Q: What does r2SCAN with spin–orbit coupling give for AgScS2 in P-3m1 (remark: The undoped crystal's own electrons and holes change the coefficient by 10 μV/K or more up to 10¹⁸ per cm³ at 900 K, and the second set's often at heavier doping and lower temperature too. Those values hang on the gap, and on giving electrons and holes the same relaxation time. r2SCAN usually makes a gap too narrow. HSE06 gives these bands a gap of 1.91 eV)?
A: The intrinsic a-axis conductivity normalised by the relaxation time τ at 600 K is 5.2e-05 ×10¹⁸ per Ω m s, the intrinsic a-axis conductivity normalised by the relaxation time τ at 900 K is 0.0070 ×10¹⁸ per Ω m s, the undoped conductivity σ along lattice vector c divided by scattering time τ at 600 K is 4.8e-05 ×10¹⁸ per Ω m s and the undoped conductivity σ along lattice vector c divided by scattering time τ at 900 K is 0.0068 ×10¹⁸ per Ω m s.